DFT results

GGA-PBE gives SrMnCu8Ga4 (space group I4/mcm) a net spin moment of 0.00 μB/atom.
r²SCAN gives RuCoAl2 (space group P4/mmm) (-1.6% biaxial strain in the (001) plane) an ε_⊥ (normal to the (001) plane) of 1.304 %.
LDA gives Sn2Ge5C (space group R3m) a θ_D from the mean sound velocity of 344.0 K.
LDA gives ScCu2InO4 (space group P-3m1) (+2% biaxial strain in the (0001) plane, other dimensions held) a theoretical min. direct gap of 1.055 eV.